## Pb3O4 [Pbam], +1% uniaxial strain along [100]
HSE06 results
length of lattice vector a: 7.218 angstrom
b lattice parameter: 9.930 angstrom
cell length c: 3.438 angstrom
density ρ: 9.241 g/cc
average distance from each atom to its closest neighbor: 2.203 angstrom
shortest O nearest-neighbour distance: 2.143 angstrom
measured: unstrained Pb3O4 (minium, P42/mbc): density = 9100 kg/m³

## Ge3S4Sn [Pmmm], at p = 0.5 GPa
r2SCAN results
length of lattice vector a: 3.872 angstrom
b lattice parameter: 5.497 angstrom
cell length c: 7.778 angstrom
density ρ: 4.662 g/cc
average distance from each atom to its closest neighbor: 2.706 angstrom
shortest Sn nearest-neighbour distance: 2.749 angstrom

## SbN9 [R-3], at 1 GPa
HSE06+D3 results
length of lattice vector a: 7.107 angstrom
cell length c: 19.38 angstrom
density ρ: 2.913 g/cc
average distance from each atom to its closest neighbor: 1.260 angstrom
shortest Sb nearest-neighbour distance: 2.146 angstrom
maximum first-shell bond length around antimony: 2.146 angstrom

## MgHg7S4Se4 [P3m1]
r2SCAN results
length of lattice vector a: 4.263 angstrom
cell length c: 27.92 angstrom
density ρ: 7.077 g/cc
average distance from each atom to its closest neighbor: 2.591 angstrom
shortest Se nearest-neighbour distance: 2.590 angstrom
maximum first-shell bond length around selenium: 2.695 angstrom

## Ga2SSe [R3m], (0001)-plane biaxial strain: +2%
r²SCAN+D3(BJ) results
length of lattice vector a: 3.740 angstrom
density ρ: 4.405 g/cc
average distance from each atom to its closest neighbor: 2.410 angstrom
shortest S nearest-neighbour distance: 2.378 angstrom
maximum first-shell bond length around sulfur: 2.378 angstrom

## C6H8As2 [P2_1/c]
r²SCAN+D3(BJ) results
length of lattice vector a: 5.021 angstrom
b lattice parameter: 5.479 angstrom
cell length c: 13.14 angstrom
density ρ: 2.250 g/cc
average distance from each atom to its closest neighbor: 1.226 angstrom
interaxial angle β in the conventional cell: 110.1 degrees

## AuBF5 [P4/n]
r²SCAN+D3(BJ) results
length of lattice vector a: 6.639 angstrom
cell length c: 4.064 angstrom
density ρ: 5.612 g/cc
average distance from each atom to its closest neighbor: 1.583 angstrom

## Al6Cu [C2/m], at p = 15 GPa
r2SCAN results
length of lattice vector a: 4.655 angstrom
b lattice parameter: 2.687 angstrom
cell length c: 15.17 angstrom
density ρ: 3.966 g/cc
average distance from each atom to its closest neighbor: 2.611 angstrom
shortest Al nearest-neighbour distance: 2.510 angstrom